DFT results

Within r²SCAN+rVV10//rev-vdW-DF2, NO adlayer/MoSi2(10-11) (hexagonal phase, Si-terminated) (surface cell area 1.07 nm²) (remark: not checked against measurements; the surface itself rearranges; at best metastable in rev-vdW-DF2; a structure isn't fully relaxed) is found to have a mean adsorption energy per adsorbate (negative if bound) (10.3 per nm²) of -1.76 eV. an adlayer of NO on Si-terminated C54-TiSi2(111) (1.36 nm² cell) was studied in RPBE//rev-vdW-DF2 (remark: not checked against measurements), where its mean adsorption energy per adsorbate (negative if bound) (0.7 per nm²) equals -1.69 eV, its mean adsorption energy per adsorbate (negative if bound) (2.9 per nm²) equals -1.63 eV and its mean adsorption energy per adsorbate (negative if bound) (4.4 per nm²) equals -1.58 eV.